Calculated properties

With PBEsol, we obtain for Cs2KInBr3Cl (space group Pm) an average electron effective mass of 0.56 mₑ.

With optB88-vdW, we obtain for ordered TlI0.5Cl0.5 (space group Pm) a cell volume per atom of 35.9 A^3/atom.

With LDA, we obtain for K3SeO4H (space group P-43m) an ε_s of 5.6.

Calculations on ordered Hf2.5Zr0.5Rh2Cu (space group I4/mmm) with PET-MAD-S 1.6 (machine-learned potential) yield a Hill-averaged shear modulus G_H of 29.19 GPa, a Young's modulus (Voigt–Reuss–Hill average) of 81.92 GPa, a Γ-point frequency of the computational cell's topmost phonon branch of 173.5 cm-1, a formation energy referenced to the P4/mmm phases of Hf3Rh2Cu and Zr3Rh2Cu of 4.929 meV per atom, a Poisson's ratio ν_H in the Hill approximation of 0.403 and a polycrystalline longitudinal sound velocity of 3.836 km s⁻¹.